Computed values

| Formula | Symmetry | Functional | Formation energy [eV per atom] | measured |
|---|---|---|---|---|
| Pt3PdSe8 | R-3m | r2SCAN+D3(BJ) | -0.40 | - |
| aluminum orthoarsenate (AlAsO4) | P1, #1 | MACE-MPA-0 (machine-learned potential) | -2.02 | AlAsO4 (P3121): formation enthalpy = -1431.1 kJ/mol (298.15 K) |